tetragonal Sr2Ag3ZnGe4 (P-4m2) / r²SCAN / 4d orbital population per Ag atom (occupied states): 9.8 / E_F-referenced center of mass of the occupied Ag 4d partial DOS: -5.30 eV / 3d orbital population per Zn atom (occupied states): 10 / E_F-referenced center of mass of the occupied Zn 3d partial DOS: -7.36 eV / 4s orbital population per Ge atom (occupied states): 1.7 / E_F-referenced center of mass of the occupied Ge 4s partial DOS: -8.33 eV